DFT-PBEsol gives GaAlPN (space group Pmm2, #25) a bulk modulus B of 121 GPa.
DFT-r2SCAN predicts that Ni5In (space group Cmmm) has a net magnetization of 0.41 μB/atom.
DFT-HSE06 gives RaSrSTe (space group R3m) a calculated minimum vertical band gap of 2.982 eV and a hole eff. mass (directional harmonic avg.) of 0.498 m0.
DFT-PBEsol gives the Sc-Zn-In compound Sc3ZnIn2 (space group P4/mmm, #123) an atomic volume of 20.4 Å³ per atom.